At the RPBE//rev-vdW-DF2 level, the Si2H6 adsorbate on Ir(211) precovered with acetylacetonate (acac) at an areal density of 1.6 nm⁻² (1.82 nm² cell, acac: acetylacetonate) (remark: the same calculation in rev-vdW-DF2 missed its lab check on clean surfaces; it may split as it lands; the layer has a lower arrangement that the search missed) shows an adsorbate binding energy (negative = attractive) of 0.30 eV.